Sn2GeSe6 (C2/m, No. 12), F_i^0 center, 27-atom supercell, elemental reference states; PET-MAD-S 1.6+D3(BJ) (machine-learned potential); energy of formation -2.4 eV
Al7BN8 (P3m1, No. 156); MACE-MPA-0 (machine-learned potential); energy relative to the composition-weighted average of AlN and BN in their P63mc forms 114.9 meV atom⁻¹